When HfFeNiSi2 in Cccm is calculated with DFT-PBEsol, the formation energy is -0.8 eV/atom.

We ran DFT-PBEsol on RhPdNi2Si2 in P4mm and found that its formation energy is -0.8 eV/atom.